| Crystal | Space group | Case | Theory | Remark | Result |
|---|---|---|---|---|---|
| Ni5GaBi | P4/mmm | neutral Bi_Ni defect (12-fold site), supercell size: 28 atoms | LDA | - | average DOS within approximately ±0.4 eV of the Fermi level 0.607 states/eV per atom |
| AlB2-type YSi2 | - | Cu_Si defect, 1 out of 16 | HSE | - | average DOS within approximately ±0.4 eV of the Fermi level 0.403 states/eV per atom |
| PtAu | P63/mmc | (10-10) surface, 7.3 Å film | HISS | doubtful | average DOS within approximately ±0.4 eV of the Fermi level 0.581 states/eV per atom |
| Ag2CrO2 (10-10) surface | P-3m1 | 10.1 Å thin film | HSE | - | calculated band gap 0.00 eV |
| NaCuZr2F11 | P-1 | neutral F vacancy (site 1 of 6), 30-atom cell | GGA-PBEsol | doubtful | total magnetic moment per cell 0.289 μB; highest spin moment of any atom 0.531 μB |
| Sr3Cu2Ge3 | Cmcm | neutral Ge_i defect, 32-atom simulation cell, with respect to the elemental phases | r2SCAN+D3(BJ) | - | formation energy E_f 0.15 eV |
| Ta2Re2W3 | Cm | - | vdW-DF-cx | - | average DOS within approximately ±0.4 eV of the Fermi level 0.526 states/eV per atom |
| Cd3Hg3S4Se2 | P3m1 | As_Se defect (next to 4 Cd), 1 out of 6 | SCAN+rVV10 | doubtful: the moment doesn't fit the electron count, so bands are partly filled on this k-mesh | total magnetic moment per cell 0.579 μB; highest spin moment of any atom 0.193 μB |
| InAl5P4Sb2 | P3m1 | neutral In_P defect (site 4 of 4), 48-atom simulation cell, with respect to the elemental phases | r2SCAN+SOC | doubtful: it includes the strain energy of another functional's geometry | formation energy E_f 3.21 eV |
| TaPd6Bi | P4/mmm | Pt substituting for Pd (next to 8 Pd and 4 Ta), 1 in 24 | HSE12s | - | average DOS within approximately ±0.4 eV of the Fermi level 0.442 states/eV per atom |
| FePtNi2 | I4/mmm | - | GGA-PBEsol | - | polycrystalline longitudinal elastic wave velocity v_l 5.300 km s⁻¹; v_t (polycrystal) 2.734 km s⁻¹; Debye temperature derived from elastic moduli 398.7 K |
| Ta2GaC MAX phase | P63/mmc | S substituting for C, 1 in 8 | HSE | doubtful | substitution energy 2.74 eV |
| cubic CaSiO3 perovskite | Pm-3m | Gd_Ca defect, 1 out of 8 | HSE | - | calculated widest band gap in the vicinity of the Fermi level 5.378 eV; calculated energy of the lowest unoccupied state relative to the highest occupied state 0.000 eV |
| La2Pd6Al (0001) surface | R-3m | 17.4 Å thin film | r²SCAN | - | average DOS within approximately ±0.2 eV of the Fermi level 0.315 states/eV per atom |
| TaW2MoP4 | P3m1 | Zr_W defect (site 1 of 2), 1 out of 8 | HSE | - | substitution energy -1.99 eV |
| Ru5Ni2Al7 | P4/mmm | Co substituting for Ru (next to 8 Al, 2 Ni and 4 Ru), 20% Co | r2SCAN+SOC | - | average DOS within approximately ±0.4 eV of the Fermi level 0.524 states/eV per atom; total magnetic moment per cell 0.435 μB; highest spin moment of any atom 0.673 μB; highest atom-resolved orbital moment m_L in absolute value 0.021 μB |
| Zn3In | Cmcm | - | GGA-PBEsol | - | volume per atom 17.3 Å³ per atom |
| Ti2AgCuAl2 | Amm2 | neutral V_Ag defect (12-fold site), supercell size: 36 atoms | HISS | - | average DOS within approximately ±0.4 eV of the Fermi level 0.332 states/eV per atom; spin polarisation near the Fermi level 0.89 %; total magnetic moment per cell 19.75 μB; highest spin moment of any atom 1.555 μB |
| Hf2CuGa | Fm-3m | - | vdW-DF-C09 | - | average DOS within approximately ±0.4 eV of the Fermi level 0.515 states/eV per atom |
| Hf2TiS2Se4 | P-3m1 | neutral Ti-on-Hf antisite, 36-atom cell | optB88-vdW | doubtful: the average over energy may be far from the value at the Fermi level itself, and can even change the other way | average DOS within approximately ±0.4 eV of the Fermi level 0.313 states/eV per atom |
| laurionite-type HPbOI (010) surface | - | 4.2 Å thin film | r²SCAN | - | E_vac − E_VBM 5.61 eV |
| La2ScPdO6 | C2/m | S substituting for O (4-fold site), 1 in 18 | r²SCAN | - | average DOS within approximately ±0.4 eV of the Fermi level 0.253 states/eV per atom |
| Rb2CoO3 | Cmce | - | r²SCAN | not the ground state | total magnetic moment per atom 0.83 μ_B/atom |
| LaCoNiP2 | I-4m2 | (100) surface, 3.8 Å film | r²SCAN | - | WF 4.48 eV |